First-principles data

Q: What does rev-vdW-DF2 give for an ordered monolayer of the amine C8H19N (R-NH2 → RNH2*, R = octyl) on bare Cu(111) substrate (4.55 molecules per nm², 1 per cell) (remark: this kind of calculation missed its lab check; such tilts were far too large)?
A: The tail-group tilt (from surface normal) is 35 deg.